Calculated properties

Task: estimate the LAK on r2SCAN geometries result for Ce-doped β-Ga2O3 (C2/m, 2.5% of Ga sites substituted, 9.5×10²⁰ cm⁻³) (periodic array of neutral dopants, site beside 6 O, at the undoped r2SCAN lattice, no spin-orbit coupling) (remark: not checked against measurements; dopant states pin the Fermi level, so the carrier count is an estimate).
Answer: fraction of the conduction band edge state on cerium 0.4 % and minority-spin CBM minus majority-spin CBM 0.003 eV